r²SCAN gives In-site Sb in wurtzite indium(III) nitride (q = +2) a radial distance R of the 4 nearest N atoms from Sb of 2.03 angstrom and a Sb–N bond-stretching stiffness for each of the 4 N atoms closest to Sb of 12.0 eV/Å². r²SCAN gives B-site Sb in BN (boron nitride) (F4̄3m, no. 216) (q = +2) a radial distance R of the 4 nearest N atoms from Sb of 1.87 angstrom and a Sb–N bond-stretching stiffness for each of the 4 N atoms closest to Sb of 32.7 eV/Å². r²SCAN predicts that Al-site Sb in wurtzite aluminum nitride (q = +2) has a radial distance R of the 3 nearest N atoms from Sb of 1.98 angstrom, a Sb–N bond-stretching stiffness for each of the 3 N atoms closest to Sb of 16.9 eV/Å², a distance between Sb and its 4th closest N neighbour of 2.00 angstrom and a Sb–N stretching force constant for the 4th nearest N atom of 14.9 eV/Å².